Computed values

HfZr<sub>4</sub>CN<sub>4</sub> (space group #160), uniaxial [1-100] strain of +1.5%, laterally clamped / DFT-PBEsol / N(E) within ~0.2 eV of E<sub>F</sub>: 0.308 states/eV per atom / ΔE vs. the undeformed cell: 3.634 meV per atom / uniaxial normal stress (compression negative): 6.768 GPa
Ga<sub>3</sub>PAs<sub>2</sub> (space group #164), at the lattice parameters of In<sub>3</sub>PAs<sub>2</sub> / DFT-HSE06 / N(E) within ~0.2 eV of E<sub>F</sub>: 0.490 states/eV per atom
CuMoF<sub>6</sub> (space group #148) / DFT-PBEsol / N(E) within ~0.2 eV of E<sub>F</sub>: 0.742 states/eV per atom / electron spin polarization in an energy window around E<sub>F</sub>: 100 % / maximum atom-resolved spin moment: 1.131 μ_B
LuAgCuAl (space group F-43m) / MS1 / N(E) within ~0.2 eV of E<sub>F</sub>: 0.364 states/eV per atom / average band velocity magnitude at E<sub>F</sub>: 6.931 10⁵ m/s
Zr<sub>4</sub>Ir<sub>2</sub>Co (space group #166) / optPBE-vdW / N(E) within ~0.2 eV of E<sub>F</sub>: 0.723 states/eV per atom / electron spin polarization in an energy window around E<sub>F</sub>: 22.76 % / maximum atom-resolved spin moment: 0.986 μ_B
TiPSe (space group #71) / AM05 / N(E) within ~0.2 eV of E<sub>F</sub>: 0.145 states/eV per atom
Ir<sub>7</sub>Ga<sub>3</sub> (space group #12) / GAM / N(E) within ~0.2 eV of E<sub>F</sub>: 1.010 states/eV per atom
ScCu<sub>3</sub>O<sub>6</sub> (space group #65), uniaxial [010] strain of -1.5%, laterally clamped / optB88-vdW / N(E) within ~0.2 eV of E<sub>F</sub>: 0.666 states/eV per atom